First-principles data

Compound; System; Method; Interatomic distance R(Cu-I) of the cleaving bond [Å]; Mayer bond index of the breaking Cu···I bond; Interatomic distance R(H-Si) of the cleaving bond [Å]; Mayer bond index of the breaking H···Si bond; Cu-Si distance (forming bond) [Å]; Mayer's bond order for the nascent copper-silicon bond
gas-phase silylation TS for CuI + SiH2Cl2 → Cu(SiHCl2) + HI; on the S = 0 spin surface; ωB97X-D3(BJ); 2.43; 0.89; 2.51; 0.12; 2.27; 0.81